Simulation summary

Q: What does hybrid DFT (HSE06) give for the complex formed by a Be-for-B substitution and a C-for-N substitution in h-boron nitride (at the measured lattice, charge +1, spin 1/2, about Cs symmetry, nucleus: N with 3 B at 1.44 to 1.45 Å, 2.49 Å from the atom with the most spin, mean of 2 alike)?
A: The site-projected net spin of p character (PAW sphere) is 0.028 electrons.

Q: What does r2SCAN on r2SCAN+rVV10 geometries give for the adsorbed product of the step AlMe3 → AlMe2* + Me* on bare InAs(110) (coverage 0.64 per nm²) (remark: the product may have lower forms)?
A: The vacuum-level shift upon adsorption (vs. the adsorbate-free surface) is -0.10 eV.

Task: estimate the HSE06-D3(BJ)//r2SCAN+rVV10 result for the reaction Br* + H* → HBr(g) (recombinative desorption) at an adatom and the nearest rest atom (Ge-Br and Ge-H) on Ge(111)-2×2 with adatoms, otherwise clean (1.66 nm² cell) (remark: not checked against measurements).
Answer: ΔE_rxn (separated products) 1.71 eV

Task: estimate the RPBE result for Mo segregant at the Al-terminated Ir(111)/α-Al2O3(0001) coincidence interface (one solute atom per 0.77 nm², matched at 3:1 surface cells, rotated by 30°, Al2O3 strained by -1.1% and -1.1%) (remark: not checked against measurements; an idealized interface, with no sites tried inside the Al2O3; the cell's two interfaces act on each other across the thin layer).
Answer: segregation energy at the most stable site, relative to a substitutional site in bulk Ir (negative = favorable segregation) -0.33 eV

Q: What does PBE0-D3(BJ) on r2SCAN+rVV10 geometries give for the reaction Ge-O + CH3OH → Ge-OCH3 + H-O of one molecule with one Ge-O bond in amorphous GeO2 (at one 1.76 Å bond picked as typical, with the attacked Ge bonded to 4 O, and the leaving O to 2 Ge at an angle of 126° to the bond) (remark: the same calculation in r2SCAN+rVV10 missed its lab check on reaction energies; a learned potential made the glass; the attacked bond doesn't fully break)?
A: The E(product) − E(empty glass) − E(free molecule) is 0.49 eV.

Task: estimate the r2SCAN+rVV10 result for Ruddlesden-Popper Sr4Ti3O10 with 2 K_Sr + 2 Ta_Ti in a supercell of 2 formula units (lowest arrangement found, stress-free, space group C2) (remark: not checked against measurements; the Ruddlesden-Popper cell can't hold tilts that may lower it).
Answer: fraction of O character at the top of the valence band 0.98 and proportion of the conduction band edge derived from titanium states 0.94

Q: What does ωB97X-D3(BJ) give for the reactant complex of the gas-phase reaction MoH2Cp2 + Si(OH)3(Si(OH)3) → MoH(Si(OH)3)Cp2 + SiH(OH)3 (singlet; second reactant: a molecular model of an oxygen vacancy, which is an Si-Si bond; surface modeled: silica)?
A: The distance between the Si and H atoms that become bonded in the reaction is 2.87 Å and the MBO of the Si–H bond that forms in the reaction is 0.02.

Q: What does DFT (r2SCAN) give for C on Al's site next to a vacancy of O in alpha-Al2O3 (R-3c) (net spin 0 μB at charge +3 and 1 μB at charge +2, in a metastable form at charge +2) (remark: it has rearranged away from the named sites; one charge is never the lowest (negative U); an unsure charge correction; such values missed their lab check)?
A: The reorganisation energy λ for q = +3, starting at the q = +2 equilibrium geometry is 1.73 eV, the dimensionless Huang–Rhys coupling constant S for the defect relaxing in charge state +3 from its charge +2 geometry is 27, the effective mode energy in charge state +3, one-dimensional +3/+2 configuration coordinate is 57 meV, the reorganisation energy λ for q = +2, starting at the q = +3 equilibrium geometry is 1.64 eV, the dimensionless Huang–Rhys coupling constant S for the defect relaxing in charge state +2 from its charge +3 geometry is 26 and the effective mode energy in charge state +2, one-dimensional +3/+2 configuration coordinate is 57 meV.

Task: estimate the DFT (PBEsol) result for polar o-Hf0.25Zr0.75O2 with 12.5% of the cations replaced by Al and 3.12% of the O sites left vacant as compensation (stress-free, one quasi-random Zr21Hf7Al4O62 cell, single domain, axis 1 the long one and 3 along the polarization as counted from fluorite) (remark: not checked against measurements; a more distorted form of the stress-free polar phase is lower).
Answer: elastic constant C11 272 GPa, elastic constant C22 339 GPa, elastic constant C33 315 GPa, elastic constant C23 106 GPa, elastic constant C13 73 GPa and elastic constant C12 113 GPa

Task: estimate the r2SCAN ΔSCF on r2SCAN+rVV10 geometries result for a Cl atom (bonded to 3 Pt of the surface) of the adsorbed product of the step AlCl3 → AlCl2* + Cl* on clean Pt(111) surface (coverage 0.94 per nm²) (remark: not checked against measurements; the program warned about the relaxation's electronic state; the product may have lower forms).
Answer: Cl 2p3/2 binding energy shift relative to Cl bonded to Al in gas-phase AlCl3 (work function of the adsorbate-free surface added) -2.20 eV, Cl 2p3/2 BE shift, initial-state part (adsorbate-free surface WF added, reference: Cl bonded to Al in gas-phase AlCl3) 1.73 eV and electronic relaxation part of the work-function-corrected chlorine 2p3/2 XPS shift vs. Cl attached to Al in AlCl3 vapour (Φ of the adsorbate-free surface added) -3.93 eV

Q: What does PBEsol on r2SCAN+rVV10 geometries give for a free-standing (0001) film of 6 cation layers cut from wurtzite (P63mc) ZnO (2×2 cell, with 4 × (OH⁻ added on the positive face and H⁺ added on the negative face) per 36 Å² cell) (remark: not checked against measurements; unsure, as the film's gap is nearly or fully closed in r2SCAN+rVV10; without spin, though a triplet is lower in r2SCAN+rVV10; includes the effect of the field from its faces' net charge)?
A: The slab energy in excess of the bulk crystal and free H2O at 0 K, divided by the total area of both surfaces is 1.076 J m-2 and the formation energy from bulk wurtzite (P63mc) and free H2O molecules at 0 K is 202.3 meV per cation.

Task: estimate the DFT (r2SCAN) result for Cu on Zr's site in monoclinic ZrO2 (P21/c) (charge -1) (remark: such values missed their lab check; the ground state's spin is unsure).
Answer: initial-state O 1s core-level binding energy shift relative to the pristine crystal for an atom 3.0 Å from the defect center (higher value of 2 inequivalent site types at that distance) -0.07 eV, O 1s binding energy shift from the defect-free crystal in the initial-state approximation, for one atom 3.1 Å from the defect centre (lower value of 2 site types at this distance) -0.84 eV and initial-state O 1s core-level binding energy shift relative to the pristine crystal for an atom 3.1 Å from the defect center (higher value of 2 inequivalent site types at that distance) -0.11 eV

Q: What does r2SCAN+rVV10 give for cubic zinc-blende ZnO with 8.33% of the cations substituted by Li and 8.33% by Al (stress-free, one quasi-random Zn40Li4Al4O48 cell)?
A: The cell volume normalized per cation site is 22.82 Å³.

Task: estimate the B2GP-PLYP-D3(BJ)//ωB97X-D3(BJ) result for the gas-phase dissociative electron attachment e⁻ + SbCl2(NEtMe) → SbCl(NEtMe)⁻ + Cl (remark: not checked against measurements).
Answer: minimum energy thermochemically required for the reaction at 0 K 1.97 eV

Q: What does optB86b-vdW give for monolayer GaSe-type AlS on a polar monolayer of α-In2Se3-type Ga2S3 (1×1 on 1×1 cells, the polar layer strained to fit, the polar layer's dipole away from GaSe-type AlS, which lies on its sixfold side) (remark: not checked against measurements)?
A: The valence band maximum with respect to the top-surface vacuum level is -6.317 eV and the conduction band edge with respect to the vacuum level above the slab is -5.048 eV.

Q: What does hybrid DFT (HSE06) give for Ga on Hf's site near the interface of amorphous HfO2 on amorphous In3GaZn2O8 (1.9 Å into the amorphous HfO2 from interface 1, at a site bonded to 8 O) (remark: one site in one model)?
A: The integrated spin density in charge state 0 is 1 μB, the nearest-neighbour distance of the Ga atom (Ga–O), q = 0 is 1.821 Å, the net atomic charge on the Ga atom from IAO population analysis, charge state 0 is 1.01 e and the largest Hirshfeld-projected spin on any one atom, an O atom, charge state 0 is 0.61 μB.